Calculated properties

short-circuited Pt(111)/wurtzite Al0.67Sc0.33N(0001)/Pt(111) capacitor, 8 cation planes thick, ordered alloy with zigzag chains of the rarer cation, fcc Pt strained to fit the film, abrupt single-domain model, polarized from bottom to top, with one added H atom in the layer of cation plane 7 from the bottom, one per 55 Å², neutral cell
functional: r2SCAN+rVV10
remark: not checked against measurements
formation energy of the added H (relative to H2 at 0 K, uncorrected): 0.22 eV
number of electrons that the defect gives the bottom electrode's own atoms (Bader): 0.06
number of electrons that the defect gives the top electrode's own atoms (Bader): 0.34
Bader charge of the added H: 0.36 e